DFT results

Formula & Space group & Functional & Energy of formation [eV/atom] \\
\hline
O1 Se3 Si2 & C2 & DFT (r2SCAN) & -1.03 \\